Calculated properties

| Crystal | Case | Method | Remark | Net spin on all the Ga atoms [electrons] | Net spin on all the O atoms [electrons] | Net spin on all the Se atoms [electrons] |
|---|---|---|---|---|---|---|
| monoclinic Ga2O3 | Se substitutional on O (Se_O), q = +3, S = 1/2, 3-fold coordinated O site with a mean Ga–O distance of 1.91 Å, approximate C1 symmetry | HSE06 | this charge is never the stable one | 0.03 | 0.39 | 0.58 |